Simulation summary

We ran r2SCAN meta-GGA on a (101) slab of MoSi2-type AlAu$_{2}$ (12.4 Å thin film) and found that its average nearest-neighbor distance is 2.643 Å, its film thickness (nucleus to nucleus) is 11.35 Å and its shortest interatomic distance is 2.524 Å.
We ran r2SCAN+rVV10 on a (010) slab of Ca$_{2}$HfO$_{6}$Pb (space group P2$_{1}$/c) (5.8 Å thin film) (remark: doubtful: it includes the strain energy of another functional's geometry) and found that its surface energy σ is 1.42 J/m^2.
We ran r2SCAN meta-GGA on K substituting for Cs (18-fold site) in Cs2PdBi2 (space group C2/c) (1 in 12) and found that its length of lattice vector a is 7.666 Å, its unit-cell edge length b is 15.48 Å, its lattice parameter c is 6.980 Å, its mean dopant-site bond length (CN = 18) is 4.409 Å and its per-atom volume change ΔV/V$_{0}$ is -0.847 %.
When hafnium monosilicide (space group C2/c) is calculated with OFR2, the density of states within about 0.4 eV of the Fermi energy is 0.301 states/eV per atom.
When a (010) slab of Al$_{2}$Fe$_{3}$ (space group Fdd2) (6.1 Å thin film) is calculated with DFT (PBEsol) (remark: doubtful: the cells may differ in a second way, such as a distortion that only some of them made, so their differences needn't come from the stated change), the work function Φ is 4.49 eV.
When a sheet of monoclinic Ga6Te4SeS (space group Cm) (1 layer) is calculated with rVV10, the average electron effective mass is 0.33 m_0.
We ran vdW-DF2 on ordered Hf$_{0.5}$Zr$_{0.25}$Ti$_{0.25}$S$_{2}$ (space group Pm) (remark: doubtful: the result may owe much to the strain of another method's geometry) and found that its calculated band gap is 0.64 eV.
When ordered Mg$_{0.5}$Zn$_{0.25}$Cd$_{0.25}$S$_{0.25}$Se$_{0.75}$ (space group Cm) is calculated with TPSS, the calculated band gap is 1.76 eV.
When a (100) slab of Au$_{2}$NSr$_{4}$ (space group I4/mmm) (7.6 Å thin film) is calculated with MS1, the density of states within about 0.2 eV of the Fermi energy is 0.570 states/eV per atom.
When Pt$_{7}$V (space group I4/mmm) is calculated with r2SCAN meta-GGA, the magnetic moment per atom is 0.16 μB per atom.
When BaCaRu2O6 (space group Pmn21) is calculated with r2SCAN meta-GGA (remark: doubtful: it includes the strain energy of another functional's geometry), the enthalpy of formation is -1.97 eV per atom.
When As substituting for Zn in Zn2SiO4 (space group I-42d) (1 in 8) is calculated with SOGGA, the cell spin magnetic moment is 0.999 μB and the largest local spin magnetic moment μ$_{spin}$ is 0.370 μB.